* wurtzite CdS (P63mc), interstitial F: HSE06 shortest F–S bond length, q = +1 1.66 Å